Computed values

When NdCoC2 in No. 9 is calculated with r²SCAN, the plasma frequency is 0.71 eV, the rms Fermi velocity is 1.30 ×10⁵ m/s, the resistivity times mean free path is 140 ×10⁻¹⁶ Ω m², the lowest plasma frequency is 0.50 eV, the highest plasma frequency is 0.83 eV and the resistivity times mean free path along best axis is 103 ×10⁻¹⁶ Ω m².

We ran r²SCAN on Ti2TaIr3 in No. 51 and found that its plasma frequency is 3.91 eV, its rms Fermi velocity is 3.21 ×10⁵ m/s, its resistivity times mean free path is 11.7 ×10⁻¹⁶ Ω m², its lowest plasma frequency is 3.22 eV, its highest plasma frequency is 4.80 eV and its resistivity times mean free path along best axis is 8.51 ×10⁻¹⁶ Ω m².

We ran r²SCAN on HgPd4F12 in No. 139 and found that its plasma frequency is 1.86 eV, its rms Fermi velocity is 4.73 ×10⁵ m/s, its resistivity times mean free path is 68.7 ×10⁻¹⁶ Ω m², its lowest plasma frequency is 0.60 eV, its highest plasma frequency is 3.12 eV and its resistivity times mean free path along best axis is 25.0 ×10⁻¹⁶ Ω m².

We ran r²SCAN on YMgCuGa in No. 216 and found that its plasma frequency is 5.45 eV, its rms Fermi velocity is 8.37 ×10⁵ m/s and its resistivity times mean free path is 14.0 ×10⁻¹⁶ Ω m².

We ran r²SCAN on La3Ag2Al in P-3m1 and found that its plasma frequency is 2.49 eV, its rms Fermi velocity is 2.76 ×10⁵ m/s, its resistivity times mean free path is 25.2 ×10⁻¹⁶ Ω m², its lowest plasma frequency is 2.37 eV, its highest plasma frequency is 2.54 eV and its resistivity times mean free path along best axis is 24.4 ×10⁻¹⁶ Ω m².

When Y2FeIr2 in No. 71 is calculated with r²SCAN, the plasma frequency is 2.94 eV, the rms Fermi velocity is 3.27 ×10⁵ m/s, the resistivity times mean free path is 20.8 ×10⁻¹⁶ Ω m², the lowest plasma frequency is 2.47 eV, the highest plasma frequency is 3.46 eV and the resistivity times mean free path along best axis is 15.0 ×10⁻¹⁶ Ω m².

When Ag9GaAl2 in No. 123 is calculated with r²SCAN, the plasma frequency is 7.73 eV, the rms Fermi velocity is 11.5 ×10⁵ m/s, the resistivity times mean free path is 9.82 ×10⁻¹⁶ Ω m², the lowest plasma frequency is 7.64 eV, the highest plasma frequency is 7.78 eV and the resistivity times mean free path along best axis is 9.77 ×10⁻¹⁶ Ω m².

We ran r²SCAN on Fe2Ni5Si in No. 55 and found that its plasma frequency is 4.55 eV, its rms Fermi velocity is 3.27 ×10⁵ m/s, its resistivity times mean free path is 11.7 ×10⁻¹⁶ Ω m², its lowest plasma frequency is 4.25 eV, its highest plasma frequency is 5.05 eV and its resistivity times mean free path along best axis is 9.92 ×10⁻¹⁶ Ω m².

When V6W3Mo in P21/m is calculated with r²SCAN, the plasma frequency is 5.21 eV, the rms Fermi velocity is 4.16 ×10⁵ m/s, the resistivity times mean free path is 8.70 ×10⁻¹⁶ Ω m², the lowest plasma frequency is 4.80 eV, the highest plasma frequency is 5.47 eV and the resistivity times mean free path along best axis is 7.92 ×10⁻¹⁶ Ω m².

We ran r²SCAN on BaAcMnS4 in No. 63 and found that its plasma frequency is 1.58 eV, its rms Fermi velocity is 4.29 ×10⁵ m/s, its resistivity times mean free path is 91.1 ×10⁻¹⁶ Ω m², its lowest plasma frequency is 0.88 eV, its highest plasma frequency is 1.85 eV and its resistivity times mean free path along best axis is 67.2 ×10⁻¹⁶ Ω m².

When Ti5ZnGa4 in P4/mmm is calculated with r²SCAN, the plasma frequency is 3.99 eV, the rms Fermi velocity is 4.33 ×10⁵ m/s, the resistivity times mean free path is 14.2 ×10⁻¹⁶ Ω m², the lowest plasma frequency is 2.58 eV, the highest plasma frequency is 4.53 eV and the resistivity times mean free path along best axis is 10.9 ×10⁻¹⁶ Ω m².

When La6RhZn in No. 139 is calculated with r²SCAN, the plasma frequency is 2.75 eV, the rms Fermi velocity is 3.21 ×10⁵ m/s, the resistivity times mean free path is 22.3 ×10⁻¹⁶ Ω m², the lowest plasma frequency is 1.03 eV, the highest plasma frequency is 3.29 eV and the resistivity times mean free path along best axis is 15.8 ×10⁻¹⁶ Ω m².